At the r²SCAN with HSE06 band edges level, the LaPd5/GaSb(100) contact (remark: this method failed its lab check) shows a Schottky barrier Φn of 0.41 eV and a Schottky barrier Φp of 0.13 eV.
According to r²SCAN with HSE06 band edges, a film of crystalline Nb3TaN4 on a-HfO2, interfacial oxygen 4.5 nm⁻² (remark: a learned potential made the glass; doubtful) has a Schottky barrier Φp of 3.299 eV.
According to r²SCAN+rVV10 with dielectric-dependent hybrid r²SCAN band edges, I-42d MgGeAs2(001) on F-43m ZnTe(100) (remark: not checked against measurements) has a barrier height for holes going from MgGeAs2 to ZnTe of -0.35 eV and a barrier height for electrons going from ZnTe to MgGeAs2 of -0.96 eV.
According to HSE06 with spin–orbit coupling, the AlAs0.4375Sb0.5625/Al0.8125Ga0.1875As0.375Sb0.625 heterojunction, (001) orientation, at the in-plane lattice constant of InP has a barrier height for electrons going from AlAs0.4375Sb0.5625 to Al0.8125Ga0.1875As0.375Sb0.625 of 0.078 eV, a barrier height for holes going from AlAs0.4375Sb0.5625 to Al0.8125Ga0.1875As0.375Sb0.625 of -0.145 eV, a calculated band gap Eg of AlAs0.4375Sb0.5625 of 1.480 eV and a calculated band gap Eg of Al0.8125Ga0.1875As0.375Sb0.625 of 1.413 eV.